Calculated properties

compound, symmetry, functional, formation enthalpy [eV atom⁻¹]
NbCrP3, Cmc21, r2SCAN+rVV10, -0.61
NaPtIn2, Fm-3m, r2SCAN+rVV10, -0.41
WOs3, P63/mmc, DFT-r2SCAN, -0.05
monoclinic AgGeF3, P2_1/c, r2SCAN+rVV10, -1.93
rhombohedral Zn2AgTlO4, R-3m, DFT-r2SCAN, -1.08
cubic Ta3FeN6, Ia-3, r2SCAN+rVV10, -1.02
hexagonal Fe2BaO4, P6_322, DFT-HSE06, -2.15
monoclinic AgMn5Ge4, P2_1/m, DFT-r2SCAN, -0.01
triclinic TaPmBr8, P-1, r2SCAN+rVV10, -1.47
MgFeSnO4, P4122, r2SCAN+U, -2.14
BaSrY2S5, Pnma, DFT-r2SCAN, -2.43
Ga2RuO5(O2), P1, r2SCAN+rVV10, -1.41
triclinic Al4MoC3, P-1, DFT-r2SCAN, -0.09
orthorhombic MgSi5, Pbcm, DFT-r2SCAN, 0.04
monoclinic Ni5B3, C2/m, DFT-r2SCAN, -0.28
tetragonal TaZr2Se, P4/nmm, DFT-r2SCAN, -0.70
triclinic NbSn2SiS6, P1, r2SCAN+rVV10, -0.78
triclinic In2Ir3NiCo, P-1, DFT-r2SCAN, -0.09
NaHg4SbTe3, P-43m, r2SCAN+rVV10, -0.23
monoclinic Ta3TiC, P2_1/m, DFT-r2SCAN, -0.40
tetragonal Al2BeGe2As4, I4_1/amd, r2SCAN+rVV10, -0.27
monoclinic Ir2ScAgO6, C2/m, DFT-r2SCAN, -1.52
monoclinic Sn2CoO2F3, C2/m, r2SCAN+U+rVV10, -1.80
orthorhombic TaMgN2, Cmcm, DFT-r2SCAN, -1.36